[r²SCAN with semicore states] amorphous indium gallium zinc oxide with an atomic ratio of In:Ga:Zn = 3:1:1, O atom (bonded to 2 In, 1 Ga and 1 Zn at 1.99 to 2.35 Å), defect-free, melt-quenched sample 7 (remark: such values missed their lab check; a learned potential made the glass): quadrupole coupling C_Q of ¹⁷O = 3.19 MHz